According to GGA-PBEsol, Pd6CuZn2 in Fmmm has a ΘD (elastic) of 318.3 K.